DFT results

## tetragonal lanthanum scandium copper antimonide (La₂ScCu₃Sb₄) [I4̄2d], temperature: 300, bands: hse06, doping: 20
Boltzmann transport at a constant relaxation time (r²SCAN's bands fitted to HSE06's, with spin-orbit coupling) results
Seebeck coefficient with 10²⁰ electrons per cm³ at 300 K from the bands alone: -53 μV/K
conductivity mass with 10²⁰ electrons per cm³ at 300 K: 0.38 mₑ
complexity factor with 10²⁰ electrons per cm³ at 300 K: 1.0
peak power factor with electrons at 300 K for 10 fs: 1.8 μW/(cm K²)
peak power factor with electrons at 300 K for 10 fs along the best axis: 2.3 μW/(cm K²)
ratio of the best axis's peak power factor with electrons at 300 K to the worst axis's at that doping: 1.4

## trigonal Hg₂ScLaLi₂Sb₄ [P3̄m1], temperature: 300, bands: hse06, doping: 20
Boltzmann transport at a constant relaxation time (r²SCAN's bands fitted to HSE06's, with spin-orbit coupling) results
Seebeck coefficient with 10²⁰ electrons per cm³ at 300 K from the bands alone: -95 μV/K
conductivity mass with 10²⁰ electrons per cm³ at 300 K: 0.33 mₑ
complexity factor with 10²⁰ electrons per cm³ at 300 K: 3.4
peak power factor with electrons at 300 K for 10 fs: 8.3 μW/(cm K²)
peak power factor with electrons at 300 K for 10 fs along the best axis: 11.4 μW/(cm K²)
ratio of the best axis's peak power factor with electrons at 300 K to the worst axis's at that doping: 1.7

## orthorhombic ordered Sn₀.₇₅Ge₀.₂₅ [Pmn2₁], temperature: 300, bands: hse06, doping: 20
Boltzmann transport at a constant relaxation time (r²SCAN's bands fitted to HSE06's, with spin-orbit coupling) results
Seebeck coefficient with 10²⁰ electrons per cm³ at 300 K from the bands alone: -30 μV/K
conductivity mass with 10²⁰ electrons per cm³ at 300 K: 0.15 mₑ
complexity factor with 10²⁰ electrons per cm³ at 300 K: 1.8
Seebeck coefficient with 10²⁰ holes per cm³ at 300 K from the bands alone: 37 μV/K
conductivity mass with 10²⁰ holes per cm³ at 300 K: 0.32 mₑ
complexity factor with 10²⁰ holes per cm³ at 300 K: 0.9

## La2Sc2O5 [Imma]
Boltzmann transport at a constant relaxation time (r²SCAN's bands fitted to HSE06's, with spin-orbit coupling) results
Seebeck coefficient with 10²⁰ electrons per cm³ at 300 K from the bands alone: -113 μV/K
conductivity mass with 10²⁰ holes per cm³ at 300 K: 0.33 mₑ
Seebeck coefficient with 10²⁰ holes per cm³ at 300 K from the bands alone: 86 μV/K
ratio of the best axis's peak power factor with electrons at 300 K to the worst axis's at that doping: 249.7
ratio of the best axis's peak power factor with holes at 300 K to the worst axis's at that doping: 82.1
complexity factor with 10²⁰ electrons per cm³ at 300 K: 3.9

## tetragonal hafnium sulfide (HfS) [I4₁md]
Boltzmann transport at a constant relaxation time (r²SCAN's bands fitted to HSE06's, with spin-orbit coupling) results
Seebeck coefficient with 10²⁰ electrons per cm³ at 300 K from the bands alone: -145 μV/K
conductivity mass with 10²⁰ holes per cm³ at 300 K: 0.20 mₑ
Seebeck coefficient with 10²⁰ holes per cm³ at 300 K from the bands alone: 48 μV/K
ratio of the best axis's peak power factor with electrons at 300 K to the worst axis's at that doping: 1.3
ratio of the best axis's peak power factor with holes at 300 K to the worst axis's at that doping: 3.4
complexity factor with 10²⁰ electrons per cm³ at 300 K: 7.1